{"formula": "MgZnO2", "sg": "Pmc21", "case": "Ni on Mg's site, an ordered alloy", "xc": "HSE06", "shortest Ni–O bond length, q = +1 [Å]": 1.86, "Δr(Ni) from the lattice site, q = +1 [Å]": 0.01, "shortest Ni–O bond length, q = 0 [Å]": 1.97, "Δr(Ni) from the lattice site, q = 0 [Å]": 0.05}
{"formula": "ferroelectric LiTaO3", "sg": "R3c", "case": "Ni on Ta's site", "xc": "r2SCAN", "shortest Ni–O bond length, q = +3 [Å]": 1.77, "Δr(Ni) from the lattice site, q = +3 [Å]": 0.52, "shortest Ni–O bond length, q = +2 [Å]": 1.78, "Δr(Ni) from the lattice site, q = +2 [Å]": 0.45, "shortest Ni–O bond length, q = +1 [Å]": 1.84, "Δr(Ni) from the lattice site, q = +1 [Å]": 0.32}